Q: What does r2SCAN+U+rVV10 give for CuCo<sub>2</sub>Br<sub>6</sub> (space group C2/c)?
A: The Co quadrupolar coupling constant C<sub>Q</sub> (absolute value) is 20.6 MHz and the highest ν<sub>NQR</sub>(Co) is 4.39 MHz.